Simulation summary

Formula	Case	Functional	Computed smallest direct gap [eV]	experiment
hexagonal diamond silicon	+3% biaxial strain in the (10-10) plane, other dimensions held	B3LYP	2.146	unstrained Si (crystalline silicon, Fd-3m): smallest direct gap 3.35 eV (E0' transition)